First-principles data

An I atom (bonded to Si) of intact adsorbed SiH2I2 on dimerized Si(100) (2×1) fully covered by NH2/H pairs, one per dimer, with the NH2 groups in line along one side of the row (coverage 0.85 per nm²) was studied in r2SCAN+rVV10 (remark: at best metastable, as a reacted form is lower), where its I–Si bond length equals 2.50 Å and its height relative to the topmost heavy atom of the surface before adsorption equals 2.2 Å.